compound  functional  Ca-O distance to the leaving ligand in the reactant [Å]  total Wiberg-Mayer bond order to the leaving ligand  relaxed force constant of the bond that breaks [N/m]  Bader charge on the leaving ligand in the reactant [e]  electronic dissociation energy to unrelaxed fragments [kJ/mol]
the gas-phase reaction Ca(OEt)2 → Ca(OEt) + OEt  PBE0-D3(BJ)  2.025  0.35  236  -0.82  392